Relaxed structures from a DFT study of La at the Σ3 (112)[1-10] symmetric tilt grain boundary in bcc Mo

They can include metastable forms and reference structures, such as a clean host or a free molecule. Learned potentials proposed many of the starting structures, and made any amorphous part.

A periodic cell (1 La and 119 Mo atoms), relaxed in r2SCAN with the first 18 atoms held:
120
Lattice="8.9117 0 0 4.4559 8.186 0 0 0 25.8702" pbc="T T T"
Mo 2.228 0.467 0
Mo 6.684 0.467 0
Mo 2.228 3.196 0
Mo 6.684 3.196 0
Mo 6.684 5.924 0
Mo 11.14 5.924 0
Mo 4.456 2.271 1.358
Mo 8.912 2.271 1.358
Mo 4.456 5 1.358
Mo 8.912 5 1.358
Mo 4.456 7.728 1.358
Mo 8.912 7.728 1.358
Mo 4.456 2.271 24.513
Mo 8.912 2.271 24.513
Mo 4.456 5 24.513
Mo 8.912 5 24.513
Mo 4.456 7.728 24.513
Mo 8.912 7.728 24.513
Mo 2.228 1.366 2.604
Mo 6.684 1.366 2.604
Mo 6.684 4.094 2.602
Mo 11.139 4.094 2.602
Mo 6.683 6.825 2.602
Mo 11.14 6.825 2.602
Mo 4.455 0.438 3.885
Mo 8.91 0.435 3.89
Mo 4.455 3.166 3.886
Mo 8.91 3.168 3.885
Mo 4.454 5.891 3.885
Mo 8.91 5.894 3.886
Mo 2.225 2.256 5.159
Mo 6.68 2.256 5.16
Mo 6.677 4.991 5.161
Mo 11.141 4.991 5.161
Mo 6.681 7.714 5.164
Mo 11.137 7.715 5.165
Mo 8.91 1.351 6.438
Mo 8.909 4.075 6.446
Mo 8.909 6.806 6.443
Mo 4.453 1.344 6.451
Mo 4.453 4.068 6.457
Mo 4.454 6.812 6.461
Mo 2.231 0.436 7.735
Mo 6.676 0.436 7.734
Mo 2.222 3.171 7.724
Mo 6.684 3.17 7.725
Mo 6.685 5.885 7.727
Mo 11.132 5.885 7.728
Mo 4.451 2.245 9.027
Mo 8.907 2.273 8.992
Mo 4.45 4.977 9.006
Mo 8.907 4.994 8.996
Mo 4.45 7.692 8.983
Mo 8.906 7.704 9.011
Mo 6.638 1.349 10.286
Mo 2.26 1.35 10.285
Mo 2.221 4.052 10.298
Mo 6.676 4.052 10.298
Mo 6.704 6.755 10.283
Mo 11.104 6.756 10.285
Mo 8.901 3.272 11.546
Mo 4.446 5.813 11.543
Mo 8.902 5.874 11.548
Mo 4.446 0.451 11.575
Mo 4.447 3.193 11.559
La 8.905 0.463 11.742
Mo 2.292 2.307 13
Mo 6.6 2.306 12.999
Mo 6.67 4.99 12.951
Mo 11.13 4.99 12.951
Mo 6.789 7.685 12.982
Mo 11.013 7.686 12.98
Mo 4.446 0.461 14.33
Mo 4.446 3.203 14.298
Mo 8.902 3.191 14.294
Mo 8.901 5.92 14.311
Mo 4.445 5.958 14.291
Mo 8.901 0.486 14.463
Mo 2.237 1.378 15.586
Mo 6.658 1.379 15.586
Mo 6.677 4.107 15.574
Mo 11.13 4.107 15.574
Mo 6.681 6.814 15.577
Mo 11.125 6.815 15.577
Mo 4.45 2.293 16.855
Mo 8.905 2.306 16.871
Mo 4.45 5.018 16.85
Mo 8.906 5.011 16.854
Mo 4.45 7.747 16.858
Mo 8.906 7.739 16.86
Mo 2.225 0.468 18.137
Mo 6.677 0.468 18.137
Mo 2.225 3.196 18.137
Mo 6.677 3.196 18.137
Mo 6.675 5.925 18.135
Mo 11.138 5.925 18.135
Mo 4.451 1.371 19.423
Mo 8.908 1.369 19.422
Mo 4.452 4.101 19.42
Mo 8.907 4.104 19.423
Mo 4.452 6.824 19.428
Mo 8.908 6.825 19.419
Mo 2.224 2.278 20.707
Mo 6.679 2.277 20.707
Mo 6.681 5.004 20.709
Mo 11.135 5.004 20.709
Mo 6.68 7.734 20.71
Mo 11.134 7.734 20.711
Mo 4.453 0.45 21.981
Mo 8.908 0.453 21.984
Mo 4.453 3.179 21.983
Mo 8.908 3.178 21.983
Mo 4.452 5.908 21.981
Mo 8.909 5.908 21.984
Mo 2.227 1.374 23.267
Mo 6.683 1.374 23.268
Mo 6.682 4.103 23.266
Mo 11.138 4.102 23.266
Mo 6.682 6.832 23.266
Mo 11.139 6.831 23.267

A periodic cell (1 La and 119 Mo atoms), relaxed in r2SCAN with the first 18 atoms held:
120
Lattice="8.9117 0 0 4.4559 8.186 0 0 0 25.8702" pbc="T T T"
Mo 2.228 0.467 0
Mo 6.684 0.467 0
Mo 2.228 3.196 0
Mo 6.684 3.196 0
Mo 6.684 5.924 0
Mo 11.14 5.924 0
Mo 4.456 2.271 1.358
Mo 8.912 2.271 1.358
Mo 4.456 5 1.358
Mo 8.912 5 1.358
Mo 4.456 7.728 1.358
Mo 8.912 7.728 1.358
Mo 4.456 2.271 24.513
Mo 8.912 2.271 24.513
Mo 4.456 5 24.513
Mo 8.912 5 24.513
Mo 4.456 7.728 24.513
Mo 8.912 7.728 24.513
Mo 2.227 1.37 2.603
Mo 6.683 1.369 2.604
Mo 6.682 4.099 2.603
Mo 11.139 4.098 2.603
Mo 6.683 6.828 2.604
Mo 11.139 6.828 2.602
Mo 4.454 0.446 3.885
Mo 8.908 0.446 3.884
Mo 4.454 3.171 3.885
Mo 8.909 3.172 3.884
Mo 4.453 5.899 3.884
Mo 8.909 5.899 3.883
Mo 2.224 2.26 5.162
Mo 6.68 2.267 5.161
Mo 6.68 4.992 5.161
Mo 11.135 4.996 5.159
Mo 6.68 7.718 5.157
Mo 11.136 7.722 5.16
Mo 4.452 1.359 6.448
Mo 8.909 1.36 6.447
Mo 4.453 4.088 6.443
Mo 8.908 4.088 6.443
Mo 4.46 6.823 6.442
Mo 8.9 6.823 6.442
Mo 6.68 0.449 7.729
Mo 2.225 3.186 7.717
Mo 6.68 3.178 7.736
Mo 6.679 5.903 7.745
Mo 11.136 5.912 7.723
Mo 2.224 0.458 7.754
Mo 4.459 2.276 9.008
Mo 8.897 2.277 9.008
Mo 4.444 5.015 8.989
Mo 8.912 5.013 8.989
Mo 4.441 7.725 9.011
Mo 8.915 7.724 9.011
Mo 2.22 1.33 10.237
Mo 11.132 4.109 10.248
Mo 6.676 1.332 10.3
Mo 6.676 4.062 10.321
Mo 6.676 6.789 10.306
Mo 11.131 6.804 10.284
Mo 4.483 0.401 11.539
Mo 8.863 0.402 11.54
Mo 4.506 3.218 11.513
Mo 8.841 3.217 11.512
Mo 4.443 5.908 11.558
Mo 8.905 5.908 11.559
La 2.219 2.242 12.936
Mo 6.67 2.23 12.938
Mo 6.671 4.982 12.938
Mo 11.129 5.079 12.937
Mo 6.671 7.606 12.938
Mo 11.127 7.705 12.938
Mo 4.482 0.396 14.332
Mo 8.863 0.397 14.333
Mo 4.442 5.902 14.313
Mo 8.904 5.903 14.312
Mo 4.503 3.212 14.359
Mo 8.841 3.21 14.358
Mo 2.218 1.326 15.635
Mo 6.674 1.33 15.573
Mo 6.675 4.059 15.55
Mo 11.13 4.107 15.625
Mo 6.675 6.785 15.567
Mo 11.13 6.801 15.589
Mo 4.459 2.272 16.864
Mo 8.896 2.273 16.864
Mo 4.444 5.011 16.883
Mo 8.911 5.01 16.883
Mo 4.44 7.721 16.862
Mo 8.914 7.72 16.861
Mo 6.679 0.446 18.143
Mo 2.223 0.454 18.117
Mo 6.678 3.175 18.136
Mo 6.678 5.899 18.127
Mo 11.135 5.908 18.148
Mo 2.224 3.182 18.155
Mo 4.451 1.356 19.424
Mo 8.908 1.357 19.424
Mo 4.452 4.085 19.428
Mo 8.907 4.085 19.428
Mo 4.459 6.821 19.429
Mo 8.9 6.82 19.429
Mo 2.224 2.259 20.709
Mo 6.68 2.266 20.712
Mo 6.68 4.991 20.711
Mo 11.135 4.995 20.713
Mo 6.68 7.717 20.716
Mo 11.136 7.721 20.711
Mo 4.454 0.444 21.986
Mo 8.908 0.444 21.987
Mo 4.454 3.17 21.986
Mo 8.909 3.17 21.987
Mo 4.453 5.897 21.987
Mo 8.909 5.897 21.988
Mo 2.227 1.369 23.269
Mo 6.683 1.367 23.267
Mo 6.683 4.097 23.268
Mo 11.139 4.096 23.268
Mo 6.683 6.827 23.267
Mo 11.139 6.826 23.269

A periodic cell (1 La and 119 Mo atoms), relaxed in r2SCAN with the first 18 atoms held:
120
Lattice="8.9117 0 0 4.4559 8.186 0 0 0 25.8702" pbc="T T T"
Mo 2.228 0.467 0
Mo 6.684 0.467 0
Mo 2.228 3.196 0
Mo 6.684 3.196 0
Mo 6.684 5.924 0
Mo 11.14 5.924 0
Mo 4.456 2.271 1.358
Mo 8.912 2.271 1.358
Mo 4.456 5 1.358
Mo 8.912 5 1.358
Mo 4.456 7.728 1.358
Mo 8.912 7.728 1.358
Mo 4.456 2.271 24.513
Mo 8.912 2.271 24.513
Mo 4.456 5 24.513
Mo 8.912 5 24.513
Mo 4.456 7.728 24.513
Mo 8.912 7.728 24.513
Mo 2.228 1.373 2.609
Mo 6.684 1.375 2.606
Mo 6.684 4.103 2.606
Mo 11.139 4.105 2.606
Mo 6.684 6.83 2.604
Mo 11.139 6.832 2.604
Mo 4.455 0.454 3.892
Mo 8.91 0.454 3.891
Mo 4.455 3.182 3.888
Mo 8.91 3.182 3.888
Mo 4.458 5.914 3.89
Mo 8.906 5.914 3.89
Mo 2.226 2.28 5.157
Mo 6.681 2.277 5.17
Mo 6.681 5 5.178
Mo 11.137 5.012 5.162
Mo 6.682 7.742 5.18
Mo 11.138 7.736 5.166
Mo 4.454 4.112 6.444
Mo 8.911 4.112 6.445
Mo 4.451 6.829 6.45
Mo 8.913 6.828 6.449
Mo 4.462 1.381 6.456
Mo 8.903 1.381 6.455
Mo 2.226 0.463 7.715
Mo 6.683 0.463 7.74
Mo 2.227 3.24 7.704
Mo 6.683 5.927 7.744
Mo 11.138 5.93 7.739
Mo 6.682 3.197 7.761
Mo 4.502 2.319 9.015
Mo 8.86 2.319 9.015
Mo 4.458 5.026 9.029
Mo 8.905 5.026 9.031
Mo 4.402 7.716 9.005
Mo 8.959 7.717 9.005
Mo 6.679 1.393 10.332
Mo 6.679 4.14 10.327
Mo 11.136 4.159 10.322
Mo 6.679 6.793 10.334
Mo 11.135 6.816 10.327
La 2.222 1.375 10.394
Mo 4.511 0.484 11.614
Mo 8.844 0.481 11.612
Mo 4.508 3.3 11.626
Mo 8.847 3.302 11.628
Mo 4.451 5.965 11.596
Mo 8.903 5.966 11.596
Mo 11.132 7.723 12.943
Mo 2.219 2.268 13.008
Mo 6.676 2.256 12.982
Mo 6.676 4.973 12.985
Mo 11.131 4.988 12.968
Mo 6.674 7.656 13.048
Mo 4.445 0.414 14.329
Mo 8.906 0.415 14.329
Mo 4.449 3.139 14.325
Mo 8.902 3.14 14.327
Mo 4.434 5.863 14.313
Mo 8.917 5.863 14.313
Mo 2.222 1.33 15.591
Mo 6.677 1.321 15.575
Mo 2.221 4.053 15.575
Mo 6.677 4.055 15.571
Mo 6.678 6.785 15.566
Mo 11.133 6.785 15.57
Mo 4.452 2.252 16.858
Mo 8.907 2.252 16.858
Mo 4.451 4.98 16.856
Mo 8.908 4.981 16.857
Mo 4.453 7.707 16.853
Mo 8.906 7.707 16.853
Mo 2.224 0.431 18.134
Mo 6.68 0.433 18.134
Mo 2.224 3.164 18.137
Mo 6.68 3.162 18.134
Mo 6.68 5.89 18.134
Mo 11.136 5.89 18.132
Mo 4.454 1.344 19.419
Mo 8.908 1.344 19.419
Mo 4.452 4.075 19.419
Mo 8.909 4.075 19.419
Mo 4.451 6.803 19.42
Mo 8.909 6.803 19.419
Mo 2.224 2.257 20.707
Mo 6.681 2.258 20.706
Mo 6.681 4.986 20.707
Mo 11.136 4.986 20.707
Mo 6.681 7.714 20.708
Mo 11.136 7.713 20.707
Mo 4.453 0.438 21.983
Mo 8.909 0.438 21.983
Mo 4.453 3.165 21.982
Mo 8.909 3.165 21.982
Mo 4.454 5.895 21.982
Mo 8.908 5.894 21.982
Mo 2.227 1.367 23.266
Mo 6.683 1.366 23.265
Mo 6.683 4.094 23.266
Mo 11.139 4.095 23.265
Mo 6.683 6.824 23.265
Mo 11.139 6.824 23.265

A slab (1 La and 120 Mo atoms), relaxed in r2SCAN with the first 18 atoms held:
121
Lattice="8.9117 0 0 4.4559 8.186 0 0 0 37.14" pbc="T T F"
Mo 4.454 2.361 16.59
Mo 8.91 2.361 16.59
Mo 4.454 5.09 16.59
Mo 8.91 5.09 16.59
Mo 4.454 7.818 16.59
Mo 8.91 7.818 16.59
Mo 2.226 0.507 17.919
Mo 6.682 0.507 17.919
Mo 2.226 3.236 17.919
Mo 6.682 3.236 17.919
Mo 6.682 5.965 17.919
Mo 11.138 5.965 17.919
Mo 4.454 2.205 19.281
Mo 8.91 2.205 19.281
Mo 4.454 4.934 19.281
Mo 8.91 4.934 19.281
Mo 4.454 7.663 19.281
Mo 8.91 7.663 19.281
Mo 4.452 0.483 6.511
Mo 8.908 0.483 6.511
Mo 4.452 3.211 6.511
Mo 8.908 3.211 6.511
Mo 4.452 5.94 6.511
Mo 8.908 5.94 6.511
Mo 2.224 1.407 7.586
Mo 6.68 1.407 7.586
Mo 6.68 4.136 7.586
Mo 11.136 4.136 7.586
Mo 6.68 6.865 7.586
Mo 11.136 6.865 7.586
Mo 4.454 2.393 8.878
Mo 8.91 2.393 8.879
Mo 4.454 5.121 8.879
Mo 8.91 5.121 8.879
Mo 4.454 7.85 8.878
Mo 8.91 7.85 8.878
Mo 2.226 0.547 10.158
Mo 6.682 0.547 10.158
Mo 2.226 3.276 10.158
Mo 6.682 3.276 10.158
Mo 6.682 6.004 10.158
Mo 11.138 6.004 10.158
Mo 4.454 1.451 11.486
Mo 8.91 1.451 11.486
Mo 4.454 4.179 11.486
Mo 8.91 4.179 11.486
Mo 4.454 6.908 11.486
Mo 8.91 6.908 11.486
Mo 2.226 2.342 12.752
Mo 6.682 2.342 12.752
Mo 6.682 5.07 12.752
Mo 11.138 5.07 12.752
Mo 6.682 7.799 12.752
Mo 11.138 7.799 12.752
Mo 4.454 0.536 14.034
Mo 8.91 0.536 14.034
Mo 4.454 3.265 14.034
Mo 8.91 3.265 14.034
Mo 4.454 5.994 14.034
Mo 8.91 5.994 14.034
Mo 2.226 1.452 15.311
Mo 6.682 1.452 15.311
Mo 6.682 4.18 15.311
Mo 11.138 4.18 15.311
Mo 6.682 6.909 15.311
Mo 11.138 6.909 15.311
Mo 2.226 1.324 20.531
Mo 6.682 1.324 20.532
Mo 2.227 4.054 20.533
Mo 6.681 4.054 20.533
Mo 6.682 6.783 20.532
Mo 11.138 6.783 20.532
Mo 4.454 0.397 21.828
Mo 8.91 0.395 21.828
Mo 4.454 3.123 21.83
Mo 8.91 3.123 21.829
Mo 4.454 5.853 21.828
Mo 8.91 5.853 21.828
Mo 2.226 2.224 23.102
Mo 6.683 2.225 23.102
Mo 6.681 4.952 23.096
Mo 11.139 4.953 23.097
Mo 6.681 7.681 23.101
Mo 11.14 7.681 23.101
Mo 4.454 1.299 24.397
Mo 8.911 1.305 24.397
Mo 4.454 4.031 24.397
Mo 8.911 4.032 24.395
Mo 4.455 6.759 24.398
Mo 8.91 6.762 24.396
Mo 2.228 0.407 25.665
Mo 6.681 0.407 25.664
Mo 2.227 3.135 25.657
Mo 6.682 3.135 25.657
Mo 6.685 5.862 25.668
Mo 11.136 5.862 25.668
Mo 4.454 2.223 26.982
Mo 8.91 2.231 26.975
Mo 4.454 4.954 26.986
Mo 8.91 4.957 26.978
Mo 4.454 7.686 26.985
Mo 8.91 7.673 26.987
Mo 2.234 1.334 28.238
Mo 6.674 1.335 28.239
Mo 2.231 4.077 28.261
Mo 6.677 4.077 28.261
Mo 6.685 6.79 28.258
Mo 11.136 6.791 28.258
Mo 8.91 0.36 29.541
Mo 8.908 3.106 29.549
Mo 4.453 0.337 29.552
Mo 4.451 3.094 29.563
Mo 4.453 5.824 29.558
Mo 8.908 5.81 29.567
Mo 6.665 7.644 30.65
Mo 11.155 7.646 30.649
Mo 2.258 2.184 30.66
Mo 6.648 2.181 30.658
Mo 6.681 4.894 30.658
Mo 11.136 4.894 30.658
La 8.912 1.653 32.432

A slab (1 La and 119 Mo atoms), relaxed in r2SCAN with the first 18 atoms held:
120
Lattice="8.9117 0 0 4.4559 8.186 0 0 0 37.14" pbc="T T F"
Mo 4.454 2.361 16.59
Mo 8.91 2.361 16.59
Mo 4.454 5.09 16.59
Mo 8.91 5.09 16.59
Mo 4.454 7.818 16.59
Mo 8.91 7.818 16.59
Mo 2.226 0.507 17.919
Mo 6.682 0.507 17.919
Mo 2.226 3.236 17.919
Mo 6.682 3.236 17.919
Mo 6.682 5.965 17.919
Mo 11.138 5.965 17.919
Mo 4.454 2.205 19.281
Mo 8.91 2.205 19.281
Mo 4.454 4.934 19.281
Mo 8.91 4.934 19.281
Mo 4.454 7.663 19.281
Mo 8.91 7.663 19.281
Mo 4.452 0.482 6.511
Mo 8.908 0.482 6.511
Mo 4.452 3.21 6.511
Mo 8.908 3.21 6.511
Mo 4.452 5.939 6.511
Mo 8.908 5.939 6.511
Mo 2.224 1.406 7.585
Mo 6.68 1.406 7.585
Mo 6.68 4.135 7.585
Mo 11.136 4.135 7.585
Mo 6.68 6.864 7.585
Mo 11.136 6.864 7.585
Mo 4.454 2.392 8.878
Mo 8.91 2.392 8.878
Mo 4.454 5.12 8.878
Mo 8.91 5.12 8.878
Mo 4.454 7.849 8.878
Mo 8.91 7.849 8.878
Mo 2.226 0.546 10.158
Mo 6.682 0.546 10.158
Mo 2.226 3.275 10.158
Mo 6.682 3.275 10.158
Mo 6.682 6.003 10.158
Mo 11.138 6.003 10.158
Mo 4.454 1.45 11.486
Mo 8.91 1.45 11.486
Mo 4.454 4.178 11.486
Mo 8.91 4.178 11.486
Mo 4.454 6.907 11.486
Mo 8.91 6.907 11.485
Mo 2.226 2.341 12.752
Mo 6.682 2.341 12.752
Mo 6.682 5.07 12.752
Mo 11.138 5.069 12.752
Mo 6.682 7.798 12.752
Mo 11.138 7.798 12.752
Mo 4.454 0.535 14.034
Mo 8.91 0.536 14.034
Mo 4.454 3.264 14.034
Mo 8.91 3.264 14.034
Mo 4.454 5.993 14.034
Mo 8.91 5.993 14.034
Mo 2.227 1.451 15.31
Mo 6.682 1.451 15.311
Mo 6.682 4.18 15.311
Mo 11.138 4.179 15.311
Mo 6.682 6.908 15.311
Mo 11.138 6.908 15.31
Mo 2.227 1.324 20.532
Mo 6.682 1.322 20.534
Mo 2.226 4.051 20.534
Mo 6.682 4.053 20.531
Mo 6.683 6.783 20.535
Mo 11.138 6.781 20.533
Mo 4.456 0.398 21.826
Mo 8.91 0.397 21.826
Mo 4.454 3.124 21.831
Mo 8.912 3.124 21.83
Mo 4.453 5.852 21.827
Mo 8.911 5.852 21.827
Mo 2.227 2.218 23.109
Mo 6.684 2.225 23.1
Mo 6.683 4.951 23.1
Mo 11.14 4.953 23.104
Mo 6.683 7.677 23.099
Mo 11.139 7.679 23.106
Mo 4.451 1.302 24.4
Mo 8.916 1.302 24.401
Mo 4.452 4.029 24.393
Mo 8.915 4.03 24.394
Mo 4.461 6.768 24.391
Mo 8.907 6.767 24.391
Mo 6.684 0.403 25.649
Mo 2.229 0.411 25.69
Mo 2.228 3.135 25.666
Mo 6.684 3.128 25.66
Mo 6.684 5.859 25.664
Mo 11.14 5.852 25.67
Mo 4.453 2.227 26.977
Mo 8.914 2.226 26.977
Mo 4.439 4.962 26.968
Mo 8.928 4.962 26.968
Mo 4.453 7.68 26.98
Mo 8.914 7.68 26.98
Mo 6.684 1.33 28.25
Mo 6.684 4.067 28.246
Mo 11.14 6.821 28.246
Mo 2.227 1.337 28.273
Mo 2.228 4.03 28.32
Mo 6.684 6.77 28.251
Mo 4.412 0.377 29.542
Mo 8.954 0.377 29.542
Mo 4.512 3.128 29.511
Mo 8.855 3.128 29.513
Mo 4.436 5.837 29.541
Mo 8.931 5.837 29.541
Mo 6.683 2.149 30.629
Mo 6.684 4.876 30.631
Mo 11.139 5.019 30.637
Mo 6.683 7.49 30.635
Mo 11.14 7.68 30.623
La 2.228 2.152 31.467

A slab (1 La and 119 Mo atoms), relaxed in r2SCAN with the first 18 atoms held:
120
Lattice="8.9117 0 0 4.4559 8.186 0 0 0 37.14" pbc="T T F"
Mo 4.454 2.361 16.59
Mo 8.91 2.361 16.59
Mo 4.454 5.09 16.59
Mo 8.91 5.09 16.59
Mo 4.454 7.818 16.59
Mo 8.91 7.818 16.59
Mo 2.226 0.507 17.919
Mo 6.682 0.507 17.919
Mo 2.226 3.236 17.919
Mo 6.682 3.236 17.919
Mo 6.682 5.965 17.919
Mo 11.138 5.965 17.919
Mo 4.454 2.205 19.281
Mo 8.91 2.205 19.281
Mo 4.454 4.934 19.281
Mo 8.91 4.934 19.281
Mo 4.454 7.663 19.281
Mo 8.91 7.663 19.281
La 8.906 0.475 5.676
Mo 4.454 0.466 6.515
Mo 4.451 3.193 6.512
Mo 8.908 3.334 6.504
Mo 4.452 5.808 6.51
Mo 8.908 5.996 6.522
Mo 2.28 1.445 7.628
Mo 6.625 1.447 7.629
Mo 6.699 4.155 7.601
Mo 11.117 4.154 7.599
Mo 6.637 6.882 7.6
Mo 11.18 6.88 7.6
Mo 8.91 2.348 8.82
Mo 4.453 2.385 8.895
Mo 4.454 5.088 8.891
Mo 8.91 5.14 8.896
Mo 4.453 7.841 8.868
Mo 8.91 7.835 8.892
Mo 2.222 0.544 10.167
Mo 6.687 0.545 10.167
Mo 2.209 3.28 10.176
Mo 6.699 3.28 10.177
Mo 6.685 5.998 10.164
Mo 11.136 5.998 10.164
Mo 4.454 1.446 11.484
Mo 8.911 1.453 11.478
Mo 4.454 4.177 11.481
Mo 8.91 4.17 11.474
Mo 4.455 6.915 11.455
Mo 8.91 6.908 11.495
Mo 6.678 7.802 12.747
Mo 11.142 7.802 12.747
Mo 2.223 2.343 12.755
Mo 6.686 2.344 12.754
Mo 6.678 5.08 12.757
Mo 11.143 5.081 12.757
Mo 4.455 0.537 14.037
Mo 8.909 0.53 14.028
Mo 4.454 3.265 14.037
Mo 8.911 3.266 14.033
Mo 4.455 5.991 14.038
Mo 8.91 5.991 14.031
Mo 2.226 1.451 15.312
Mo 6.684 1.451 15.311
Mo 6.682 4.18 15.315
Mo 11.138 4.18 15.315
Mo 6.683 6.91 15.316
Mo 11.138 6.91 15.317
Mo 2.226 1.326 20.534
Mo 6.683 1.325 20.534
Mo 2.227 4.054 20.534
Mo 6.683 4.054 20.534
Mo 6.683 6.783 20.534
Mo 11.138 6.783 20.534
Mo 4.455 0.399 21.832
Mo 8.911 0.398 21.833
Mo 4.455 3.127 21.832
Mo 8.911 3.127 21.832
Mo 4.455 5.855 21.832
Mo 8.911 5.856 21.832
Mo 2.228 2.228 23.104
Mo 6.684 2.227 23.104
Mo 6.684 4.956 23.104
Mo 11.139 4.956 23.103
Mo 6.683 7.685 23.104
Mo 11.14 7.685 23.103
Mo 4.456 1.304 24.397
Mo 8.912 1.304 24.397
Mo 4.456 4.033 24.397
Mo 8.912 4.033 24.397
Mo 4.456 6.761 24.398
Mo 8.912 6.762 24.397
Mo 2.228 0.409 25.661
Mo 6.684 0.409 25.661
Mo 2.228 3.138 25.661
Mo 6.684 3.138 25.661
Mo 6.684 5.867 25.661
Mo 11.14 5.867 25.661
Mo 4.456 2.236 26.988
Mo 8.912 2.237 26.988
Mo 4.456 4.965 26.989
Mo 8.912 4.965 26.989
Mo 4.456 7.694 26.989
Mo 8.912 7.694 26.989
Mo 2.228 1.353 28.266
Mo 6.684 1.353 28.266
Mo 2.228 4.082 28.266
Mo 6.684 4.082 28.266
Mo 6.684 6.811 28.266
Mo 11.14 6.811 28.266
Mo 4.456 0.369 29.558
Mo 8.912 0.369 29.558
Mo 4.456 3.098 29.558
Mo 8.912 3.098 29.558
Mo 4.456 5.827 29.558
Mo 8.912 5.827 29.558
Mo 2.229 2.175 30.636
Mo 6.684 2.175 30.636
Mo 6.684 4.903 30.636
Mo 11.14 4.903 30.636
Mo 6.684 7.632 30.636
Mo 11.14 7.632 30.636
